Simulation summary

Calculations on CoSrN in Cmcm with r²SCAN (remark: not an altermagnet) yield a current spin polarization along the optimal direction of 0.00 %, a max. AM spin splitting of 0.00 eV and a mean altermagnetic spin-splitting energy ⟨ΔE⟩ of 0.000 eV. With r²SCAN+U, we obtain for MoFe2O6 in Pbcn (remark: not an altermagnet, but too close in energy to one to be ranked) a current spin polarization along the optimal direction of 0.00 %, a max. AM spin splitting of 0.00 eV and a mean altermagnetic spin-splitting energy ⟨ΔE⟩ of 0.000 eV. Calculations on Ni2O3 in Fddd with r²SCAN+U (remark: not an altermagnet) yield a current spin polarization along the optimal direction of 0.00 %, a max. AM spin splitting of 0.00 eV and a mean altermagnetic spin-splitting energy ⟨ΔE⟩ of 0.000 eV. With r²SCAN, we obtain for Mo3Gd2O12 in C2/c (remark: not an altermagnet, but too close in energy to one to be ranked) a current spin polarization along the optimal direction of 0.00 %, a max. AM spin splitting of 0.00 eV and a mean altermagnetic spin-splitting energy ⟨ΔE⟩ of 0.000 eV.